DFT results

Al₈Cu₃Ru in Pm3̄m, No. 221, substitutional iron impurity at the aluminum site, 1 in 32 | r²SCAN | lattice parameter a 5.771 Å | avg. dopant–NN distance (4 neighbors) 2.466 Å | relative change in mean atomic volume -0.238 %